DFT results

With r²SCAN, we obtain for a random alloy of ZrIr0.75Mn0.25Ge [Pnma] a mean absolute spin magnetic moment within Zr atomic spheres of 0.06 μ_B and a mean absolute spin magnetic moment within Mn atomic spheres of 3.36 μ_B.
Calculations on a disordered solid solution of BaMo0.7Zr0.3(PO4)2 [P-1] with r2SCAN+U yield a mean absolute spin magnetic moment within Mo atomic spheres of 1.10 μ_B.
Calculations on a disordered solid solution of Fe0.75Ni0.25WO4 [P2/c] with r2SCAN+U yield a mean absolute spin magnetic moment within Fe atomic spheres of 3.43 μ_B and a mean absolute spin magnetic moment within Ni atomic spheres of 1.71 μ_B.
With r2SCAN+U, we obtain for a random alloy of V0.75Al1.25O3 [C2/c] a mean absolute spin magnetic moment within V atomic spheres of 1.47 μ_B.
Calculations on a disordered solid solution of CoGa0.267Al0.733 [Pm-3m] with r²SCAN yield a mean absolute spin magnetic moment within Co atomic spheres of 0.65 μ_B.
Calculations on a disordered solid solution of MnNi0.25Pd0.75 [P4/mmm] with r²SCAN yield a mean absolute spin magnetic moment within Mn atomic spheres of 4.00 μ_B.
Calculations on a disordered solid solution of CaSc1.5V0.5O4 [P2_1/c] with r2SCAN+U yield a mean absolute spin magnetic moment within V atomic spheres of 1.51 μ_B.
With r²SCAN, we obtain for a disordered solid solution of Rh0.5Co1.5Si [Pnma] a mean absolute spin magnetic moment within Co atomic spheres of 1.04 μ_B and a mean absolute spin magnetic moment within Rh atomic spheres of 0.13 μ_B.
With r2SCAN+U, we obtain for a disordered solid solution of YFe0.5Ti0.5O3 [Pnma] a mean absolute spin magnetic moment within Fe atomic spheres of 3.37 μ_B.
With r2SCAN+U, we obtain for a random alloy of VCrWO6 [P42/mnm] a mean absolute spin magnetic moment within Cr atomic spheres of 2.42 μ_B and a mean absolute spin magnetic moment within V atomic spheres of 1.49 μ_B.
With r²SCAN, we obtain for a disordered solid solution of Cu2Zn0.25Fe0.75GeSe4 [I-42m] a mean absolute spin magnetic moment within Fe atomic spheres of 3.27 μ_B.
With r2SCAN+rVV10, we obtain for a random alloy of Nb0.5Ta0.5S2 [P63/mmc] a mean absolute spin magnetic moment within Nb atomic spheres of 0.29 μ_B and a mean absolute spin magnetic moment within Ta atomic spheres of 0.19 μ_B.